LiSr4B3N6 (space group Im-3m) by DFT-PBEsol => hole effective mass (harmonic mean over directions) 0.727 m_e
In3Ga3SSe5 (space group Cm) by r2SCAN+D3(BJ) => hole effective mass (harmonic mean over directions) 0.318 m_e
Ag4Al3GaSe8 (space group P1) by DFT (LDA) => hole effective mass (harmonic mean over directions) 0.341 m_e
SrPb2Te2Se (space group C2) by GLLB-SC => hole effective mass (harmonic mean over directions) 0.286 m_e